Simulation summary

Formula  Functional  Remark  Rate per path of the adatom exchange mechanism with a surface-layer atom at 25 °C [s⁻¹]  Rate per path of the adatom exchange mechanism with a surface-layer atom at 100 °C [s⁻¹]  Rate per path of the adatom exchange mechanism with a surface-layer atom at 250 °C [s⁻¹]  Rate per path of the adatom exchange mechanism with a surface-layer atom at 400 °C [s⁻¹]
single W adatom on the Cu(100) surface alloy with 25 at.% Pt in the outermost layer  transition-state theory on RPBE  not checked against measurements; the search for paths was incomplete; a lower route may have been missed; a lower site may have been missed; the adatom is metastable, as it's lower once it enters or rearranges the surface; a saddle lies slightly off the traced path; functionals disagree on its spin; the added element's arrangement is assumed; the prefactor is assumed, and may be tenfold off  1.5e+06  3.9e+07  1.8e+09  1.6e+10
isolated Os adatom on Rh(110)  transition-state theory on PBEsol  the same calculation in r2SCAN+rVV10 missed its lab check on barriers; functionals disagree on its spin; the prefactor is assumed, and may be tenfold off  11  1900  680000  1.8e+07
adsorbed Ir monomer on Au(111) stretched biaxially by 1.5%  transition-state theory on RPBE with r²SCAN+rVV10's prefactor  not checked against measurements; functionals disagree on its spin; the prefactor is assumed, and may be tenfold off  740000  1.5e+07  4.8e+08  3.2e+09
isolated Al adatom on Nb(100)  transition-state theory on RPBE with r²SCAN+rVV10's prefactor  the same calculation in r2SCAN+rVV10 missed its lab check on barriers; the prefactor is assumed, and may be tenfold off  2.4e-09  4.9e-05  4.1  2200
isolated Hf adatom on Mo(100)  transition-state theory on r²SCAN+rVV10 with PBEsol's prefactor  this method missed its lab check on barriers; probably depends on the cell's size; the slab's magnetism may be an artefact; the prefactor is assumed, and may be tenfold off  1.5e-13  1.7e-08  0.010  16